{"compound": "amorphous InGaZnO4", "system": "O atom (neighbours Ga at 1.91 Å (which has 5 O), In at 2.06 Å (5 O), In at 2.12 Å (3 O); 3.34 Å from the defect) at an O vacancy holding one H (charge 0; as H on metal; the missing O was bonded to 2 In and 1 Zn; nearest metals In at 1.9 Å, In at 2.2 Å, Zn at 2.4 Å, Ga at 3.4 Å and Ga at 3.6 Å)", "method": "HSE06 on r²SCAN geometries", "remark": "a learned potential made the glass; it may ionize in a larger cell; this form is never the stable one in HSE06", "l = 0 component of the spin population in the atom's PAW augmentation sphere [electrons]": 0.010, "atomic p spin population (PAW sphere) [electrons]": 0.039}